InGaZnO₄ (amorphous, low density, 5.53 g/cm³), In atom (with a share of the trapped electrons; neighbours O at 2.19, 2.20 and 2.22 Å; nearest metal In at 2.98 Å; 2.71 Å from the defect) at interstitial H (charge -1; as a hydroxyl; nearest metals Zn at 2.5 Å, Ga at 2.6 Å, In at 2.7 Å, Zn at 2.8 Å and Ga at 3.0 Å) by LAK ΔSCF on r²SCAN geometries (remark: not checked against measurements; a learned potential made the glass; the structure isn't a minimum in HSE06; metals trap two of the electrons, and in HSE06 such forms are almost never as stable as charge +1; includes a lasting rearrangement of the glass; without the cell's charged background, about 0.2 eV higher per unit of positive charge) -> XPS chemical shift ΔEb of the In 3d level relative to its mean in the defect-free film 0.42 eV